| formula | symmetry | case | theory | surface energy γ [J/m2] |
|---|---|---|---|---|
| CHfMgN2Zr (01-12) surface | P3m1 | - | r²SCAN | 1.42 |
| Mn2FeCo5Sn2 intermetallic | I4/mmm | (001) surface plane | r²SCAN | 0.61 |
| R-Nb2O5 | C2/m | (111) surface | r²SCAN | 0.81 |
| YHf2Au7 intermetallic | P4/nmm | (111) surface plane | r²SCAN | 1.16 |